Computed values

Fe2Co (space group Fmmm) by GGA-PBEsol → ⟨v_F⟩ 3.552 10⁵ m/s, near-E_F spin polarization -30.07 %, highest spin magnetic moment among all atomic sites 2.435 Bohr magnetons
RhIr₃ (space group Pm3̄m) by DFT-LDA (remark: doubtful) → ⟨v_F⟩ 5.676 10⁵ m/s
YZrCo2 (space group P4/mmm) by r2SCAN-L (remark: doubtful) → ⟨v_F⟩ 4.953 10⁵ m/s
TlTbSe₂ (space group R3̄m) by GGA-PBEsol → ⟨v_F⟩ 0.336 10⁵ m/s, near-E_F spin polarization -98.62 %, highest spin magnetic moment among all atomic sites 5.847 Bohr magnetons
ZnZrSc₂ (space group P4/mmm) by r2SCAN-L (remark: doubtful) → ⟨v_F⟩ 2.263 10⁵ m/s
Fe₂CrV (space group F4̄3m) by GGA-PBEsol (remark: doubtful) → ⟨v_F⟩ 2.045 10⁵ m/s
Mg2AuSn (space group P4/mmm) by DFT-LDA → ⟨v_F⟩ 10.79 10⁵ m/s
TiZr₂Mg (space group P4/mmm) by r²SCAN (remark: doubtful) → ⟨v_F⟩ 2.645 10⁵ m/s
NiMn₂Cr (space group Fm3̄m) by r²SCAN → ⟨v_F⟩ 1.897 10⁵ m/s
InMg₂N (space group R3̄m) by r2SCAN+D3(BJ)-ATM (remark: doubtful) → ⟨v_F⟩ 5.805 10⁵ m/s
Al₃Zn (space group P4/mmm) by HISS (remark: doubtful) → ⟨v_F⟩ 12.17 10⁵ m/s
GaPtBa₂ (space group R3m) by rev-vdW-DF2 (remark: doubtful) → ⟨v_F⟩ 2.553 10⁵ m/s
YScAgCu (space group F-43m) by DFT-LDA (remark: doubtful) → ⟨v_F⟩ 3.913 10⁵ m/s
Hf2FeIn (space group P4/mmm) by GGA-PBEsol (remark: doubtful) → ⟨v_F⟩ 2.271 10⁵ m/s
Pt₃Ru (space group P4/mmm) by HSE → ⟨v_F⟩ 4.867 10⁵ m/s
InIrY₂ (space group P4/mmm) by HISS → ⟨v_F⟩ 4.330 10⁵ m/s
ZrAu2Al (space group Fm-3m) by DFT-LDA → ⟨v_F⟩ 6.896 10⁵ m/s
AsP (space group P2/m) by optB88-vdW (remark: doubtful) → ⟨v_F⟩ 4.803 10⁵ m/s
CoMoVTi (space group F4̄3m) by TM (remark: doubtful) → ⟨v_F⟩ 2.314 10⁵ m/s
SrCu (space group R-3m) by HSE (remark: doubtful) → ⟨v_F⟩ 5.398 10⁵ m/s
SrPd2In (space group R-3m) by GGA-PBEsol (remark: doubtful) → ⟨v_F⟩ 6.661 10⁵ m/s
CuAgYLa (space group P4mm) by r2SCAN+SOC (remark: doubtful) → ⟨v_F⟩ 4.209 10⁵ m/s
hcp cobalt metal by LDA (VWN) (remark: doubtful) → ⟨v_F⟩ 3.380 10⁵ m/s
ErKTe₂ (space group R3̄m) by GGA-PBEsol → ⟨v_F⟩ 0.481 10⁵ m/s, near-E_F spin polarization -86.96 %, highest spin magnetic moment among all atomic sites 2.593 Bohr magnetons
Fr3Bi (space group Fm-3m) by BEEF-vdW → ⟨v_F⟩ 1.768 10⁵ m/s
InNi₃ (space group I4/mmm) by r²SCAN → ⟨v_F⟩ 1.906 10⁵ m/s
BiSnAg (space group I4mm) by r²SCAN (remark: doubtful) → ⟨v_F⟩ 8.335 10⁵ m/s
Cu₂NiRu (space group R3m) by HSE → ⟨v_F⟩ 5.463 10⁵ m/s
Sn₃Te (space group P4/mmm) by DFT-LDA (remark: doubtful) → ⟨v_F⟩ 8.055 10⁵ m/s
Zn3Al (space group P4/mmm) by r²SCAN (remark: doubtful) → ⟨v_F⟩ 12.14 10⁵ m/s
L10 CuAu (space group P4/mmm) by WC (remark: doubtful) → ⟨v_F⟩ 9.746 10⁵ m/s
AuPdSc₂ (space group P4/mmm) by GGA-PBEsol → ⟨v_F⟩ 5.167 10⁵ m/s, c11 120.8 GPa, c12 128.4 GPa, c13 111.3 GPa, c33 140.3 GPa, c44 44.13 GPa